| Crystal | Space group | Case | Functional | DOS near E_F (about ±0.2 eV) [states/eV per atom] | avg. Fermi velocity v_F [10⁵ m/s] |
|---|---|---|---|---|---|
| Cd₂SeTe | R-3m | applied [1-100]–[0001] shear of +4.5% | PW91 | 0.303 | 4.279 |
| TiWC (titanium tungsten carbide) | P3m1 | - | rVV10 | 0.313 | 2.232 |